Calculated properties

orthorhombic CSi9 in Imm2, shear strain of +6.75% between the [001] and [010] directions; GFN1-xTB (tight binding); energy relative to the unstrained cell: 18.66 meV/atom; shear stress: 4.538 GPa
orthorhombic ordered W0.5Mo0.5O3 in Pmm2, +2% biaxial (010) strain at constant perpendicular cell length; PBEsol (remark: doubtful); energy relative to the unstrained cell: 12.21 meV/atom
trigonal AlCu2InO4 in P-3m1, -1.5% uniaxial strain parallel to [0001]; PBE; energy relative to the unstrained cell: 2.937 meV/atom; uniaxial stress, positive in tension: -5.050 GPa
monoclinic Ni3Te2 in P21/m, +0.5% biaxial strain parallel to (001); PET-MAD-S 1.6 (machine-learned potential); energy relative to the unstrained cell: 0.377 meV/atom; mean in-plane stress, positive in tension: 0.683 GPa
orthorhombic Ba2O7Ta2 in Imma, +1.5% biaxial strain parallel to (010); r2SCAN; energy relative to the unstrained cell: 4.903 meV/atom; mean in-plane stress, positive in tension: 3.654 GPa
tetragonal AlIrRuTi in P4mm, +3% uniaxial strain parallel to [001]; r2SCAN (remark: doubtful); energy relative to the unstrained cell: 13.13 meV/atom
orthorhombic NbO6Zr2 in Immm, -2.4% biaxial strain parallel to (001); PET-MAD-S 1.6 (machine-learned potential); energy relative to the unstrained cell: 19.41 meV/atom; mean in-plane stress, positive in tension: -12.46 GPa
VSe2, sheet, +3% uniaxial strain along a shortest lattice vector; MACE-MPA-0 (machine-learned potential); energy relative to the unstrained cell: 4.924 meV/atom; uniaxial stress, positive in tension: 1.592 N/m
wurtzite gallium arsenide in P63mc, shear strain of +6.75% between the [11-20] and [1-100] directions; MACE-MPA-0 (machine-learned potential); energy relative to the unstrained cell: 10.27 meV/atom; shear stress: 2.056 GPa
zinc blende aluminum nitride, +1.5% uniaxial strain parallel to [111]; r2SCAN; energy relative to the unstrained cell: 3.232 meV/atom; uniaxial stress, positive in tension: 6.748 GPa
theta-Al2O3 in C2/m, -2.4% uniaxial strain along [001]; MACE-MPA-0 (machine-learned potential); energy relative to the unstrained cell: 5.337 meV/atom; uniaxial stress, positive in tension: -7.368 GPa
tetragonal O9PbSr2Ti3 in P4/mmm, +1% biaxial strain parallel to (001); PBE; energy relative to the unstrained cell: 2.253 meV/atom; mean in-plane stress, positive in tension: 3.166 GPa
orthorhombic Al2In2N3P in Pmm2, +1.5% biaxial strain parallel to (001); PET-OMAD-S (machine-learned potential); energy relative to the unstrained cell: 2.890 meV/atom; mean in-plane stress, positive in tension: 2.007 GPa
monoclinic GePdPtSi in Pm, -1.5% biaxial strain parallel to (100); PET-MAD-S 1.6 (machine-learned potential); energy relative to the unstrained cell: 4.600 meV/atom; mean in-plane stress, positive in tension: -3.179 GPa
hexagonal GaSSeTl in P-6m2, -2% uniaxial strain parallel to [1-100]; PBE+D3(BJ); energy relative to the unstrained cell: 2.136 meV/atom; uniaxial stress, positive in tension: -1.252 GPa
Ta in Im-3m, +3% biaxial strain in the (110) plane; r2SCAN (remark: doubtful); energy relative to the unstrained cell: 24.18 meV/atom